Simulation summary

At the rev-vdW-DF2//r2SCAN+rVV10 level, the reaction C4H12NOSi* + H2 → C4H13NOSi + H* at a full inhibitor layer of bis(dimethylamino)dimethylsilane (bound by SiMe2(NMe2)2 + H* → SiC4H12N* + C2H7N; 2.3 per nm²) on hydroxylated m-ZrO₂(-111) with 4.5 bridging OH/nm² (slab cell with a surface area of 1.33 nm²) (remark: r2SCAN+rVV10 missed its lab check on layers' densities and losses; other bonds change too) shows an overall reaction energy, separated reactants to separated products of 2.57 eV and a product desorption energy of 1.11 eV.

According to HSE06-D3(BJ)//r2SCAN+rVV10, the reaction O-H* + RuCpEt(CO)2 → O-RuEt(CO)2* + CpH (RuCpEt(CO)2 = dicarbonyl(cyclopentadienyl)(ethyl)ruthenium) on amorphous TiO₂ with 4.1×10¹⁴ OH/cm² (slab cell with a surface area of 1.46 nm²) (remark: not checked against measurements; one patch of a glass that a learned potential made) has a reaction energy before product desorption, relative to the separated reactants of -0.27 eV, an overall reaction energy, separated reactants to separated products of 0.72 eV, a reaction energy between isolated reactants and isolated products, surface annealed of 0.67 eV and a product desorption energy of 0.99 eV.

According to RPBE//rev-vdW-DF2, the formation of Hacac* and Ru(acac)* from Ru(acac)2* and H* on Ru(0001) (Hacac: acetylacetone (enol), acac: acetylacetonate) (remark: this method puts whole depositions too far uphill) has a surface reaction energy ΔE, each adsorbate in its own cell of -0.52 eV.

According to RPBE//rev-vdW-DF2, the reaction CH3C(CH2)CH3* → CH3CCH3* + CH2* on Si-terminated tetragonal WSi2(112) (remark: not checked against measurements; the surface itself rearranges) has a surface reaction energy ΔE, each adsorbate in its own cell of 0.41 eV.